r2SCAN (VASP) predicts that atomic oxygen on the Pd(111) surface following a 100 L O<sub>2</sub> exposure at 300 K has an adsorption energy E<sub>ads</sub> of the final O adatoms of -1.59 eV and a mean adsorption energy of oxygen of -1.60 eV. the mean of r2SCAN and BEEF-vdW gives oxygen on Rh(111) at -2% strain, after 10 L of O2 at 370 K an adsorption energy E<sub>ads</sub> of the final O adatoms of -1.75 eV and a mean adsorption energy of oxygen of -1.81 eV. the mean of r2SCAN and BEEF-vdW gives O adsorbed on monolayer Pd on Ru(0001) after exposure to 3 L of O<sub>2</sub> at 350 K an adsorption energy E<sub>ads</sub> of the final O adatoms of -0.77 eV and a mean adsorption energy of oxygen of -0.76 eV. the mean of r2SCAN and BEEF-vdW gives oxygen on a monolayer of Mo on W(110), after 30 L of O2 at 450 K an adsorption energy E<sub>ads</sub> of the final O adatoms of -3.65 eV and a mean adsorption energy of oxygen of -3.97 eV.